DFT-PBEsol gives Ge3Sc5 (Fmmm) a DOS within ~0.4 eV of EF of 1.078 states/eV per atom. SOGGA predicts that Fe2NbPd9 (P4/mmm) (remark: not the ground state) has a DOS within ~0.4 eV of EF of 0.891 states/eV per atom, a spin polarization near EF of -44.67 % and a maximum spin magnetic moment on a single atom of 3.355 Bohr magnetons.